DFT-HSE06 predicts that tetragonal Ti<sub>2</sub>ON [P4/mmm, tetragonal] (remark: doubtful: it includes the strain energy of another functional's geometry) has an enthalpy of formation of -2.12 eV/atom.

DFT-HSE06 predicts that hexagonal TiCu<sub>2</sub> [P6/mmm, hexagonal] (remark: doubtful: it includes the strain energy of another functional's geometry) has an enthalpy of formation of -0.03 eV/atom.

DFT-PBEsol predicts that hexagonal VSn [P6/mmm, hexagonal] has an enthalpy of formation of -0.11 eV/atom.

MS2 predicts that tetragonal zirconium germanate (ZrGeO<sub>4</sub>) [I4<sub>1</sub>/amd, tetragonal] (remark: doubtful: it includes the strain energy of another functional's geometry) has an enthalpy of formation of -2.68 eV/atom.